Calculated properties

When the etch step (*O)2SiF2 + HF(g) → (*O)SiF3 + *OH (HF breaking the Si-O back bond) on a-SiO2 surface, OH coverage 4.1 nm⁻² (site with one Si atom initially bonded to two F (1.58, 1.58 Å) and two O (1.59, 1.61 Å), 1.45 nm² surface cell) is calculated with HSE06-D3(BJ)//r²SCAN+rVV10 (remark: not checked against measurements; one patch of a glass that a learned potential made; one site of one small amorphous model; the surface is metastable, as it has a lower form), the E_ads before reaction (negative = bound) is -0.58 eV. When the step HCOOH* + Cl* → HCOO* + HCl* on Rh(211) with a preadsorbed Cl coverage of 5.6 nm⁻² (supercell area of 1.07 nm²) is calculated with r²SCAN+rVV10//rev-vdW-DF2 (remark: the same calculation in rev-vdW-DF2 missed its lab check on clean surfaces' barriers; the saddle has no imaginary mode on a rigid slab; the slab's lower magnetic state isn't used), the transition-state energy relative to the separately adsorbed reactants is 0.59 eV, the reverse Ea relative to isolated adsorbed products is 0.26 eV and the coverage-induced shift of the transition-state energy from its clean-surface value, both relative to the gas phase is 1.04 eV.